DFT results

BiCaNa [No. 129]
functional: HSE06 hybrid DFT
electronic permittivity: 7.60
lowest optical vibration at Γ: -39 cm⁻¹
highest vibration at Γ, with the longitudinal shift: 203 cm⁻¹

Be2SbI [No. 122]
functional: r2SCAN meta-GGA
electronic permittivity: 7.13

IrICl2 [C2/m]
functional: r2SCAN meta-GGA
electronic permittivity: 5.45

V2NaKO6 [No. 15]
functional: r2SCAN meta-GGA
electronic permittivity: 3.09
lowest optical vibration: 47 cm⁻¹
highest vibration at Γ, with the longitudinal shift: 1018 cm⁻¹
polar coupling factor 1/ε∞ − 1/ε0: 0.174